BaZnBiF (P4/nmm, #129)
functional: r2SCAN+rVV10
wavelength of the dip in reflectivity: 420 nm
reflectivity at the dip: 41 %

Ta2Ru5Ge (Pbam, #55)
functional: DFT-r2SCAN
wavelength of the dip in reflectivity: 630 nm
reflectivity at the dip: 50 %

Tb2Pd2Pb (P4/mbm, #127)
functional: DFT-r2SCAN
wavelength of the dip in reflectivity: 550 nm
reflectivity at the dip: 48 %

SrPtGa (P63/mmc, #194)
functional: DFT-r2SCAN
wavelength of the dip in reflectivity: 400 nm
reflectivity at the dip: 33 %

YRh2Ga (P4/mmm)
functional: DFT-r2SCAN
wavelength of the dip in reflectivity: 610 nm
reflectivity at the dip: 51 %

Sc3RhIn3Si2 (P-62m)
functional: DFT-r2SCAN
wavelength of the dip in reflectivity: 530 nm
reflectivity at the dip: 47 %

ZrNiAl5 (P4/mmm, #123)
functional: DFT-r2SCAN
wavelength of the dip in reflectivity: 460 nm
reflectivity at the dip: 48 %

BiSc4N2S (P-6m2, #187)
functional: DFT-r2SCAN
wavelength of the dip in reflectivity: 440 nm
reflectivity at the dip: 33 %

Ta2Be17 (R-3m)
functional: DFT-r2SCAN
wavelength of the dip in reflectivity: 400 nm
reflectivity at the dip: 44 %

Y2AsTe (P63/mmc, #194)
functional: r2SCAN+rVV10
wavelength of the dip in reflectivity: 440 nm
reflectivity at the dip: 28 %

CaRhAs2 (P4/nmm, #129)
functional: DFT-r2SCAN
wavelength of the dip in reflectivity: 400 nm
reflectivity at the dip: 39 %

Ca4In2N (I41/amd, #141)
functional: DFT-r2SCAN
wavelength of the dip in reflectivity: 530 nm
reflectivity at the dip: 44 %

Sc2TaRu5Si2 (P4/mbm, #127)
functional: DFT-r2SCAN
wavelength of the dip in reflectivity: 690 nm
reflectivity at the dip: 46 %

Ca2Au3In (Fmmm, #69)
functional: DFT-r2SCAN
wavelength of the dip in reflectivity: 610 nm
reflectivity at the dip: 51 %

LaPt4Zn (P-6m2)
functional: DFT-r2SCAN
wavelength of the dip in reflectivity: 450 nm
reflectivity at the dip: 47 %

Hf5S8 (R-3m)
functional: DFT-r2SCAN
wavelength of the dip in reflectivity: 550 nm
reflectivity at the dip: 13 %

Cr2MnAl (Immm)
functional: DFT-r2SCAN
wavelength of the dip in reflectivity: 650 nm
reflectivity at the dip: 47 %

InSn2Bi (R3m, #160)
functional: r2SCAN+rVV10
wavelength of the dip in reflectivity: 480 nm
reflectivity at the dip: 72 %

AlTi7N8 (Fm-3m, #225)
functional: DFT-r2SCAN
wavelength of the dip in reflectivity: 440 nm
reflectivity at the dip: 13 %

La5ScAg6 (Immm, #71)
functional: DFT-r2SCAN
wavelength of the dip in reflectivity: 570 nm
reflectivity at the dip: 47 %

NbMo14Al (Cmmm, #65)
functional: DFT-r2SCAN
wavelength of the dip in reflectivity: 480 nm
reflectivity at the dip: 56 %

YFe6Sn6 (P6/mmm, #191)
functional: DFT-r2SCAN
wavelength of the dip in reflectivity: 460 nm
reflectivity at the dip: 47 %

USbTe (P4/nmm, #129)
functional: r2SCAN+rVV10
wavelength of the dip in reflectivity: 600 nm
reflectivity at the dip: 29 %

ordered Hf0.5Zr0.5Bi2 (I422, #97)
functional: r2SCAN+rVV10
wavelength of the dip in reflectivity: 740 nm
reflectivity at the dip: 54 %

YCuSi (P-6m2, #187)
functional: DFT-r2SCAN
wavelength of the dip in reflectivity: 430 nm
reflectivity at the dip: 19 %

PrAlSi2 (P-3m1)
functional: DFT-r2SCAN
wavelength of the dip in reflectivity: 410 nm
reflectivity at the dip: 46 %

Ca3AuGa3Ge2 (P-62m)
functional: DFT-r2SCAN
wavelength of the dip in reflectivity: 690 nm
reflectivity at the dip: 56 %

Ba4GaNb3O12 (Im-3m, #229)
functional: DFT-r2SCAN
wavelength of the dip in reflectivity: 740 nm
reflectivity at the dip: 2 %

Ca2Pd4SnSb3 (P-4m2)
functional: DFT-r2SCAN
wavelength of the dip in reflectivity: 470 nm
reflectivity at the dip: 25 %

MgAg8Au2 (C2/m, #12)
functional: DFT-r2SCAN
wavelength of the dip in reflectivity: 400 nm
reflectivity at the dip: 35 %

ZrNiGa5 (P4/mmm)
functional: DFT-r2SCAN
wavelength of the dip in reflectivity: 550 nm
reflectivity at the dip: 53 %

Ca2NiAl4Si2 (I4/mmm, #139)
functional: DFT-r2SCAN
wavelength of the dip in reflectivity: 430 nm
reflectivity at the dip: 50 %